{"formula": "amorphous In-Zn-O with In:Zn = 2:1", "case": "In atom (bonded to 5 O; to 4 O without the defect; 2.92 Å from the defect) at interstitial H (charge -1; as a hydroxyl; nearest metals In at 2.5 Å, Zn at 2.6 Å, In at 2.7 Å, In at 2.9 Å and In at 2.9 Å)", "xc": "HSE06 on r2SCAN geometries", "remark": "such values missed their lab check, which had only other elements; a learned potential made the glass; it may ionize in a larger cell; metals trap two of the electrons, and in HSE06 such forms are almost never as stable as charge +1; includes a lasting rearrangement of the glass", "quadrupole coupling C_Q of ¹¹⁵In [MHz]": -231}
{"formula": "am-In₂O₃", "case": "In atom (bonded to 5 O at 2.02 to 2.49 Å), defect-free, melt-quenched sample 2", "xc": "HSE06 on r2SCAN geometries", "remark": "such values missed their lab check, which had only other elements; a learned potential made the glass", "quadrupole coupling C_Q of ¹¹⁵In [MHz]": -278}